Simulation summary

Within SCAN+rVV10, BaSb [P6₃/mmc] is found to have a volume of 43.0 Å³/atom.
AuBaFSe [P4/nmm] was studied in DFT (PBEsol), where its theoretical band gap equals 0.43 eV.
IrMnP [P6̄2m] was studied in rMS-RPBEl, where its magnetic moment equals 1.12 μB/atom.
Within DFT (PBEsol), AgBi2 [P-3m1] is found to have a density of states within about 0.2 eV of the Fermi level of 0.636 states/eV per atom and a mean Fermi velocity of 8.045 10⁵ m/s.
CoRh₄Si₂ [R3̄m] (spins parallel) was studied in r2SCAN+SOC, where its largest spin moment on one atom equals 2.127 μB and its largest orbital moment on one atom, in size equals 0.125 μB.
Within mBEEF, CoSiTa [Pnma] is found to have a density of states within about 0.4 eV of the Fermi level of 0.371 states/eV per atom.
Hg₄Mg₂PbSe₇ [R3m] (at 4 GPa) was studied in HSE06 hybrid DFT, where its theoretical smallest direct gap equals 0.814 eV.
AgHf [P4/nmm] (+2.25% shear strain between [100] and [001]) was studied in CHGNet 0.3.0 (machine-learned potential), where its energy relative to the unstrained cell equals 1.333 meV/atom and its shear stress equals 0.878 GPa.
Sc3Se2S2 [C2/m] (+2% uniaxial strain along [010]) was studied in DFT-LDA, where its density of states within about 0.2 eV of the Fermi level equals 0.466 states/eV per atom.
Within DFT (PBEsol), Heusler Co₂FeGe is found to have an elastic constant C12 of 190.2 GPa, an elastic constant C44 of 124.2 GPa, a largest spin moment on one atom of 2.752 μB, a Poisson's ratio (Hill average) of 0.348, a longitudinal speed of sound in a polycrystal of 5.795 km/s and a transverse speed of sound in a polycrystal of 2.795 km/s.
Cd₅Mg₂Se₇ [R3m] was studied in PET-MAD-S 1.6 (machine-learned potential), where its formation energy equals -0.96 eV/atom.
C₁₂H₈Br₂AuN₄ [P1̄] (at 10 GPa) was studied in rVV10 (remark: doubtful: the cell isn't fully relaxed), where its density of states within about 0.4 eV of the Fermi level equals 0.101 states/eV per atom.